DD-PBE0 on HSE06 geometries predicts that a Ru_C center in diamond (carbon) (charge +1, spin 1/2, about D2d symmetry, nucleus: C with 4 C at 1.54 to 1.56 Å, 2.97 Å from the atom with the most spin, mean of 4 alike) has an isotropic ¹³C hyperfine coupling a of -1.14 MHz, an axial ¹³C hyperfine coupling b (A∥ = a + 2b) of 0.73 MHz and a net spin on the atom (in its Voronoi cell) of 0.000 electrons.
PBEsol on HSE06 geometries gives the B_C–P_C complex in 4H-carborundum (space group P6_3mc) (4H polytype, charge +1, spin 1/2, on the quasi-cubic site of C and the quasi-cubic site of C, about C1 symmetry, nucleus: C with 4 Si at 1.85 to 1.90 Å, 3.1 Å from the atom with the most spin) an isotropic ¹³C hyperfine coupling a of 3.59 MHz, an axial ¹³C hyperfine coupling b (A∥ = a + 2b) of 4.11 MHz and a net spin on the atom (in its Voronoi cell) of 0.036 electrons.